DFT results

K3NaBr4 in Cmmm, No. 65 by DFT (PBEsol) → aggregate shear-wave velocity V_S 1.733 km/s, Debye temperature Θ_D from the average sound velocity 179.5 K